Crystal & Case & Method & Remark & Result \\
\hline
fluorinated (111)-oriented slab of bixbyite Y$_{2}$O$_{3}$ with 3.1 × 10¹⁴ fluorine atoms per cm² & reaction YCl3* → Y vacancy + YCl3(g) at a top Y atom (originally bonded to 3 O and 3 F), 1.94 nm² supercell & ωB97M-V//r2SCAN+rVV10 & not checked against measurements; a state may be metastable & ΔE$_{des}$ of the etch product 9.02 eV \\
β-Ga$_{2}$O$_{3}$ & gallium vacancy, Ga site with 4 O ligands, mean bond length 1.84 Å, net spin moment 2 μB when the charge is -1 and 1 μB when it is -2, metastable geometry at charge -2 & r²SCAN & one charge is never the lowest (negative U); the carrier changes its orbital on the way; the host also self-traps holes; from an extrapolated curve; such barriers missed their lab check, and real ones can be far lower & classical hole capture barrier at charge -2 from the configuration coordinate diagram 0.07 eV \\
a-InGaO (In:Ga = 1:2) & O atom (bonded to 3 Ga at 1.84 to 1.98 Å), non-defective cell, melt-quench realization 1 & HSE06 on r2SCAN geometries & such values missed their lab check; a learned potential made the glass & ¹⁷O QCC (C_Q) 4.12 MHz \\
gas-phase dissociative electron attachment e⁻ + WCpH → WCp⁻ + H & - & ωB97M-V//ωB97X-D3(BJ) & not checked against measurements; a ground state's spin is unsure & 0 K thermochemical threshold energy 2.83 eV \\
zinc-blende phase of GaN in which zinc substitutes for 4.17% of the cations and oxygen for 4.17% of the anions & fully relaxed Ga$_{46}$Zn$_{2}$N$_{46}$O$_{2}$ supercell, one special quasi-random structure & LDA & not checked against measurements & a-axis lattice parameter 4.460 angstrom \\
bond scission in adsorbed SiHF$_{3}$ yielding SiHF$_{2}$* + F* on the Si/Ti-terminated (131) plane of the C54 polymorph of TiSi$_{2}$ (Miller indices for a < b < c) & - & harmonic transition-state theory on rev-vdW-DF2 & this method missed its lab check on barriers; the barrier may be too low, as DFT didn't follow the whole path & log10 of the forward rate coefficient in s⁻¹ at 200 °C 12.0; log10 of the forward rate coefficient in s⁻¹ at 300 °C 12.1; log10 of the forward rate coefficient in s⁻¹ at 400 °C 12.1; common logarithm of the rate constant of the back reaction in s⁻¹ per site, at 300 °C and unit coverages 5.0; base-10 logarithm of the reactive sticking coefficient at 300 °C 0.0 \\
gas-phase dissociation Al(NEtMe)3 → Al(NEtMe)2 + NEtMe & - & ωB97M-V//ωB97X-D3(BJ) & not checked against measurements & bond dissociation energy (BDE) at 0 K 4.04 eV \\
the aqueous cleavage of the Si-O bond of Si(OH)F2-OSiH3 (a cluster model of SiO2) by two HF & 3 further explicit waters, etchant at 1 mol/L, its parts already together, associative path & LC-ωPBE-D3(BJ)/SMD//B3LYP-D4 & this method missed its lab check; in ωB97M-V/SMD it lies below a neighboring minimum, so is no barrier from that side & ΔG‡ of TS3 (step with 4 H transfers) with respect to the separated reactants at 25 °C 28.4 kJ/mol; free energy ΔG at 25 °C of transition state 5 (transfer of hydrogen) relative to the free reactants 2.2 kJ/mol \\
isolated Ir atom on free-standing monolayer 1H-MoS$_{2}$ stretched biaxially by 6%, with two closest-spaced S vacancies on opposite faces & adsorption geometry, 79-atom sheet under periodic boundary conditions & HSE06+rVV10 on r2SCAN+rVV10 geometries & - & HOMO energy relative to the vacuum level on the atom's side -6.13 eV; E$_{LUMO}$ vs. vacuum level on the side with the atom -5.42 eV \\
the aqueous oxidation of the Si-Si bond of Si(OH)F2-SiH3 (a cluster model of silicon) by peracetic acid & 3 further explicit waters, etchant at 1 mol/L, multistep oxidation & PBE0-D3(BJ)/SMD//B3LYP-D4 & this method missed its lab check & maximum Gibbs energy rise from the reactants or any minimum to a later transition state at 25 °C 44.0 kJ/mol; log10 of the per-bond transition state theory rate in s⁻¹ at 25 °C in 1 M etchant 5.1 \\
COOH adsorbed on Al/Ni-terminated NiAl(110) & - & rev-vdW-DF2 & this method missed its lab check & E$_{form}$ (ref. H$_{2}$O(g), CH$_{4}$(g), H$_{2}$(g)) 1.36 eV \\
InGaZnO$_{4}$ (amorphous, 6.9 surface OH per nm²) & C atom (bonded to 2 F, and to O and Ga of the surface) of intact adsorbed CF2, θ = 0.86 nm⁻² & r2SCAN ΔSCF on r2SCAN+rVV10 geometries & its lab check passed, but had no case like this; one small patch, and a learned potential made the glass; the surface is metastable, as it has a lower form; a bond of the surface opens & C 1s binding energy (referenced to the vacuum level of the adsorbate-free surface, calibrated to one measured line) 294.23 eV \\
Al$_{2}$O$_{3}$(0001) (α phase, clean surface) & ordered monolayer of the alcohol C4H10O (R-OH → RO* + H*, R = butyl, H* on a surface anion), 5.11 molecules/nm², 1 per cell & r2SCAN+rVV10 on rev-vdW-DF2 geometries & this kind of calculation missed its lab check; such changes were mostly too negative & coating-induced work function change Δφ from the vacuum level shift under flat-band conditions 1.45 eV \\
gas-phase reaction SiCl3OCH(CH2N(CH3)2)(CH3) → CH3CHCHN(CH3)CH3 + SiCl3OH & - & PBE0-D3(BJ) & not checked against measurements & reaction enthalpy at 298 K 51.3 kJ/mol; Δ$_{r}$S(298 K, 1 bar) 210 J/(mol K) \\
hydroxylated monoclinic ZrO2(-111), with 4.5 bridging OH per nm² & etch step HF(g) → F (on 1 Zr) + H (on 1 O) (HF splitting its H-F bond, starting over Zr and O), cell area 1.33 nm² & r2SCAN+rVV10 & - & position of the slab's highest filled level prior to reaction, with the vacuum level set to zero -6.52 eV; vacuum-referenced lowest unoccupied eigenvalue of the slab prior to the step -2.10 eV; out-of-plane dipole change per cell with the reaction products still adsorbed (relative to the surface before reaction, positive outwards) -0.14 e Å \\
amorphous 3:1:2 indium-gallium-zinc oxide & In atom (bonded to 5 O; 3.00 Å from the defect) at interstitial H (charge -1; as a hydroxyl; nearest metals Zn at 2.3 Å, In at 2.4 Å, In at 2.7 Å, In at 2.8 Å and In at 3.0 Å) & r²SCAN & not checked against measurements; a learned potential made the glass; metals trap two of the electrons, and in HSE06 such forms are almost never as stable as charge +1; includes a lasting rearrangement of the glass; without the cell's charged background, about 0.2 eV higher per unit of positive charge; with the core hole its sign may differ & initial-state In 1s core-level binding energy shift relative to the In average in the defect-free film -0.01 eV; In 1s binding energy shift in the initial-state approximation, relative to the same atom without the defect 0.14 eV \\